Computed values

AlAsPSc [No. 9]
functional: PET-OMat-S (machine-learned potential)
average volume per atom: 24.8 A^3/atom